DFT results

cesium thallium tantalum chloride CsTlTaCl6 [P3m1, No. 156], +1.5% biaxial strain in the (0001) plane; r²SCAN; a-axis lattice constant 7.216 Å; unit-cell parameter c 5.954 Å; crystallographic density Dx 4.521 g/cm3; average distance from each atom to its closest neighbor 2.634 Å; shortest Tl–neighbor distance in the first coordination shell 3.230 Å; largest Tl–ligand distance in the first coordination shell 3.624 Å
intermetallic V3Cr4 [R-3, No. 148], at 2.5 GPa; r²SCAN; a-axis lattice constant 10.75 Å; unit-cell parameter c 4.979 Å; crystallographic density Dx 7.215 g/cm3; average distance from each atom to its closest neighbor 2.472 Å; shortest Cr–neighbor distance in the first coordination shell 2.467 Å; largest Cr–ligand distance in the first coordination shell 2.513 Å
intermetallic TiMo7 [P4/mmm, No. 123]; r²SCAN; a-axis lattice constant 4.454 Å; unit-cell parameter c 6.318 Å; crystallographic density Dx 9.533 g/cm3; average distance from each atom to its closest neighbor 2.728 Å
intermetallic NbCu2CoAl2 [Pmma, No. 51], -1% uniaxial strain along [010]; r²SCAN; a-axis lattice constant 4.231 Å; lattice constant b 2.815 Å; unit-cell parameter c 13.12 Å; crystallographic density Dx 7.074 g/cm3; average distance from each atom to its closest neighbor 2.487 Å; shortest Cu–neighbor distance in the first coordination shell 2.448 Å